Q: What does LAK give for trigonal CsRb₃WSeO₆ [P3] (remark: doubtful: it includes the strain energy of another functional's geometry)?
A: The energy of mixing ΔE_mix (reference states: Cs₄WSeO₆ and Rb₄WSeO₆, both in space group P3) is 11.02 meV atom⁻¹.